PBEsol (partly with r2SCAN force constants) + T-matrix run on cubic aluminum phosphide, Y on the Al site (Y_Al), neutral charge state (remark: not checked against measurements; from a small supercell, whose images affect the defect strongly) finished: ν_res for phonon scattering = 1.8 THz